DFT results

slab model of the monoclinic Hf₀.₅Zr₀.₅O₂ (100) surface (P21/c, free-standing, 6 cation layers), Hf and Zr ordered on alternate planes, bare slab biaxially strained by +3%; r2SCAN+rVV10 (remark: not checked against measurements); in-plane stress along the cell's 5.37 Å edge (of the equally strained bulk crystal, positive if tensile): 12.17 GPa; in-plane stress perpendicular to the cell's 5.37 Å edge (of the equally strained bulk crystal, positive if tensile): 9.97 GPa; in-plane shear stress magnitude along the cell's 5.37 Å edge (of the equally strained bulk crystal): 0.01 GPa; surface stress along the cell's 5.37 Å edge (positive if tensile): -0.66 N/m; surface stress perpendicular to the cell's 5.37 Å edge (positive if tensile): -0.13 N/m; magnitude of the shear surface stress along the cell's 5.37 Å edge: 0.00 N/m